Computed values

Task: estimate the r²SCAN ΔSCF on r²SCAN+rVV10 geometries result for a C atom (bonded to 2 H, N and C; one of 2 alike) of gaseous trimethyl(pyrrolidino)silane (SiMe3(NC4H8)) (isolated molecule).
Answer: C 1s binding energy (referenced to the vacuum level, calibrated to one measured line) 291.01 eV, C 1s XPS peak shift in binding energy, referenced to C with 4 bonded H neighbours in CH4 vapour 0.17 eV, initial-state term of ΔEB(C 1s) relative to C attached to 4 H in CH4 gas 1.12 eV and C 1s core-level shift minus its initial-state part, relative to C bonded to 4 H in gas-phase CH4 -0.95 eV

Task: estimate the HSE06 ΔSCF on r²SCAN geometries result for C on N's site next to C on Si's site in beta-Si3N4 (space group P63/m) (charge -1, on the N site with 3 Si at 1.73 to 1.74 Å, atom: C with 1 C at 1.37 Å and 2 N at 1.46 Å, part of the defect) (remark: such values missed their lab check).
Answer: C 1s core-level binding energy shift relative to substitutional C on the Si site in charge state 0 -2.77 eV

Q: What does transition-state theory with Eckart tunneling on r²SCAN-D4//ωB97X-D3(BJ) give for the protolysis reaction TaF5(g) + (CH3)3CNH2(g) → Ta((CH3)3CNH)F4(g) + HF(g) (remark: the same calculation in ωB97M-V missed its lab check on rates; the pair may be trapped as a complex)?
A: The log₁₀[k∞(100 °C)/(cm³ molec⁻¹ s⁻¹)] is -20.7, the log₁₀[k∞(200 °C)/(cm³ molec⁻¹ s⁻¹)] is -19.4, the log₁₀[k∞(300 °C)/(cm³ molec⁻¹ s⁻¹)] is -18.4 and the log₁₀[k∞(400 °C)/(cm³ molec⁻¹ s⁻¹)] is -17.7.

Q: What does transition-state theory on rev-vdW-DF2//r²SCAN+rVV10 give for the reaction butanal → butanal* (bound by its C and its O) on a-HfO2 with an OH site density of 6.7 sites/nm² (A = 1.19 nm², P = 10 Pa) (remark: this method missed its lab check on sticking probabilities; one patch of a glass that a learned potential made; the product can fall back, so it assumes a further step that takes 1 s; with estimated vibrations)?
A: The log10 of the net rate per site in s⁻¹ at 150 °C, ignoring competing reactions is -6.6, the log10 of the net rate per site in s⁻¹ at 250 °C, ignoring competing reactions is -8.0, the log10 of the net rate per site in s⁻¹ at 350 °C, ignoring competing reactions is -8.9 and the log10 of the net rate per site in s⁻¹ at 450 °C, ignoring competing reactions is -9.5.